First-principles data

compound & system & theory & remark & length of the N-N bond [Å] & wavenumber of the highest harmonic normal mode of the defect in a frozen host [cm^-1] & mean atoms-in-molecules (AIM) charge of that nitrogen [e] \\
\hline
amorphous InGaZnO$_4$ (quenching rate = 270 K/ps) containing one interstitial N$_2$ molecule & charge 0, as an N2 molecule, with N bonded to Zn at 2.41 Å, and N bonded to no metal & DFT-r2SCAN & a learned potential made the glass & 1.095 & 2375 & -0.04 \\